* amorphous InGaZnO4 of low density (5.24 g/cm³), O atom (neighbours Ga at 1.82 Å (which has 4 O), Zn at 1.98 Å (5 O), In at 2.08 Å (5 O)), defect-free, quenched sample 7: DFT (r2SCAN) (remark: not checked against measurements; a learned potential made the glass) initial-state O 1s binding-energy shift (relative to its element's mean in the defect-free film) -0.29 eV